DFT results

Formula & Space group & System & Method & Result \\
\hline
ZnMg$_2$O$_3$ & P$\bar{3}$m1 & at 300 K & r2SCAN & lattice thermal conductivity (a) 14 W/(m K); lattice thermal conductivity (b) 14 W/(m K); lattice thermal conductivity (c) 9.1 W/(m K) \\
SbO$_2$F & C2/c & at 300 K & r2SCAN & lattice thermal conductivity 20 W/(m K); isotopically pure lattice thermal conductivity 20 W/(m K); lattice thermal conductivity in 100 nm grains 12 W/(m K); lattice thermal diffusivity 8.1 mm²/s; isochoric heat capacity 2.51 MJ/(m³ K); heat capacity weighted anharmonic linewidth percent of frequency 1.4 \\
Bi$_2$W$_3$O$_{16}$Te$_2$ & C2/c & at 600 K & r2SCAN & lattice thermal conductivity 1.0 W/(m K); isotopically pure lattice thermal conductivity 1.0 W/(m K); lattice thermal conductivity in 100 nm grains 1.0 W/(m K); lattice thermal diffusivity 0.38 mm²/s; isochoric heat capacity 2.74 MJ/(m³ K); heat capacity weighted anharmonic linewidth percent of frequency 6.8 \\
HgK$_4$As$_2$ & R$\bar{3}$m & at 300 K & r2SCAN+rVV10 & lattice thermal conductivity (a) 1.1 W/(m K); lattice thermal conductivity (b) 1.1 W/(m K); lattice thermal conductivity (c) 1.2 W/(m K) \\